DFT results

## LiInO2 in P-6m2, at 4 GPa
PBE results
calculated minimum direct band gap: 1.002 eV